First-principles data

InB7N8 in P-6m2 | DFT-PBE (remark: doubtful) | DOS near EF (about ±0.4 eV) 0.057 states/eV per atom